- Al3Sc [Pm-3m], randomly placed Sc vacancies, 12.0 per 100 lattice sites, or 48% of the Sc sites: PBEsol smallest nearest-neighbour separation between scandium atoms 3.85 Å, shortest Sc–Al distance 2.77 Å, smallest nearest-neighbour separation between aluminum atoms 2.69 Å